Calculated properties

| formula | symmetry | theory | result |
|---|---|---|---|
| Na3Cd2SbO6 | No. 12 | r²SCAN | mean Bader charge (Na) 0.87 e; mean Bader charge (Cd) 1.24 e; mean Bader charge (Sb) 2.94 e; mean Bader charge (O) -1.34 e |
| calcium silicon nitride (CaSiN2) | No. 14 | r²SCAN | energy of formation -1.42 eV per atom |
| Ca2CoFeO6 | No. 2 | r2SCAN+U | resistivity times mean free path along worst axis 451 ×10⁻¹⁶ Ω m²; spin polarisation of current 100 % |
| Hg2PdNpO6 | No. 12 | r²SCAN | electron mass (along c) 1.2 m_e; electron mass (along b) 1.2 m_e |